Within r2SCAN+U+rVV10, NiCl3 (P312) is found to have an electron density of states mass of 11 m_e, an effective density of conduction states at 300 K of 9.6e+20 per cm³, a distance to the next conduction band of its spin of 0.00 eV, a distance to the conduction bottom of the other spin of 0.03 eV, a hole mass of 6.9 m_e and a hole density of states mass of 7.6 m_e. OsTaTe4 (Pmn21) was studied in r2SCAN+rVV10, where its mean Bader basin volume (Os) equals 18.6 Å³, its mean Bader basin volume (Ta) equals 14.6 Å³ and its mean Bader basin volume (Te) equals 30.9 Å³. ClF2Rb (P63/mmc) was studied in r²SCAN, where its field gradient Vzz (Rb) equals 7.13 ×10²¹ V/m², its field gradient's asymmetry (Rb) equals 0.00, its quadrupole coupling size (Rb) equals 23.0 MHz, its highest NQR line (Rb) equals 11.5 MHz, its field gradient Vzz (Cl) equals 72.7 ×10²¹ V/m² and its field gradient's asymmetry (Cl) equals 0.00. Within r²SCAN, B6Mn5 (Cmmm) is found to have an absorption of a small sphere in water (400 to 700 nm) of 15 μm²/μm³ and an absorption of a small sphere in water (700 to 1350 nm) of 5.4 μm²/μm³.